formula & space group & system & theory & E$_{surf}$ [J/m²] \\
\hline
AuGa & P6$_{3}$/mmc & (11-20) face, 7.7 Å film & DFT (r2SCAN) & 0.86 \\